DFT results

| compound | symmetry | case | method | remark | result |
|---|---|---|---|---|---|
| AuSbTe3 | R-3m | - | r2SCAN+rVV10 | - | computed E$_{gap}$ 0.00 eV |
| Al1 Bi1 Ga1 Li1 Mg1 Pb1 | P3m1 | - | r2SCAN | - | density 6.14 g/cm³; cohesive energy 2.58 eV atom⁻¹; DOS at the Fermi level 0.187 per eV per atom |
| K1 Li1 Mg2 Sb2(0001) surface | P$\bar{3}$m1 | - | r2SCAN | may be polar | specific surface energy 0.64 J/m^2 |
| Fe2 Ni1 O4 | Pmma | - | r2SCAN+U | - | computed direct gap E$_{g}$^dir 1.96 eV |
| Nd1 O5 Ru2 | Pnma | - | HSE06 | 4f levels left out | computed E$_{gap}$ 1.18 eV |
| GeTaWS7 | P1 | - | r2SCAN+rVV10 | - | density 5.15 g/cm³; energy above the lowest-energy combination of other phases 59 meV/atom; cohesive energy 4.95 eV atom⁻¹; DOS at the Fermi level 0.22 per eV per atom |
| Nb1 Ni1 Si1 | Cmcm | - | r2SCAN | - | computed E$_{gap}$ 0.00 eV |
| SrGaSn5 | C2/m | - | r2SCAN | - | volume per atom 31.3 Å³/atom |
| Ag3InHfO5 | Cmc21 | - | r2SCAN | - | computed direct gap E$_{g}$^dir 1.50 eV |
| CaCuSnS2 | P4/nmm | - | r2SCAN | - | computed E$_{gap}$ 0.00 eV |
| Al1 Fe1 Rh2 | I4/mmm | - | r2SCAN | - | maximum local magnetic moment 3.43 μ_B; spontaneous magnetization 0.99 T; unsigned degree of spin polarisation at E$_{F}$ 55 %; lowest energy among non-FM spin configurations, referenced to FM 124 meV per magnetic atom |
| O5 V2 Zr1 | Cc | - | r2SCAN+U | - | density 5.22 g/cm³; energy above the lowest-energy combination of other phases 28 meV/atom |
| O6 Ti2 V1 | P4$_{2}$/mnm | - | r2SCAN+U | - | density 4.37 g/cm³; energy above the lowest-energy combination of other phases 21 meV/atom |
| Mg2CoSe3 | P4/nmm | - | r2SCAN+rVV10 | - | volume per atom 19.8 Å³/atom |
| Ba1 O6 Sr5 | C2/m | - | r2SCAN | - | net magnetic moment μ 0.00 μB per atom |
| Cr3 Fe1 Te6 Ti1 | R3 | - | r2SCAN | - | ΔE$_{f}$ -0.43 eV atom⁻¹ |
| Ba1 Co2 O3 | Cmc2$_{1}$ | - | r2SCAN+U | - | modulus of elasticity in shear 24 GPa; Young's modulus of elasticity 66 GPa |
| Fe1 Ga4 Pd3 | R3 | - | r2SCAN | - | ΔE$_{f}$ -0.45 eV atom⁻¹ |
| Mn2CrSbS6 | C2/c | - | r2SCAN+U+rVV10 | - | density 3.85 g/cm³; energy above the lowest-energy combination of other phases 53 meV/atom; DOS at the Fermi level 0.20 per eV per atom |
| Ir1 Mg2 O4 | I4/mmm | - | r2SCAN | the magnetic order is undecided | maximum local magnetic moment 0.42 μ_B; spontaneous magnetization 0.15 T; unsigned degree of spin polarisation at E$_{F}$ 60 %; lowest energy among non-FM spin configurations, referenced to FM 4 meV per magnetic atom |
| Co4 Fe1 Ir1 | P$\bar{6}$m2 | - | r2SCAN | the magnetic order is undecided | maximum local magnetic moment 2.94 μ_B; spontaneous magnetization 0.00 T; unsigned degree of spin polarisation at E$_{F}$ 0.00 %; lowest energy among non-FM spin configurations, referenced to FM -2 meV per magnetic atom |
| F6 Ge1 Rb2 | Fdd2 | - | r2SCAN, harmonic | - | min ω$_{opt}$(Γ) (r2SCAN, < 0 if imaginary) -43 cm^-1; highest zone-centre mode frequency from r²SCAN, neglecting LO–TO splitting 696 cm^-1; r2SCAN minimum phonon frequency ω$_{min}$ over cell-doubling modes (< 0 if imaginary) -30 cm^-1; max. imag. phonon freq. (r2SCAN, listed as negative, 0 if none) -43 cm^-1; max. phonon freq. (r2SCAN) 720 cm^-1 |
| Ge1 O2 Ti1 | P2/m | - | r2SCAN+U | - | volume per atom 14.2 Å³/atom |
| C2 Ta1 V1 | R$\bar{3}$m | no spin | r2SCAN | - | volume per atom 10.1 Å³/atom |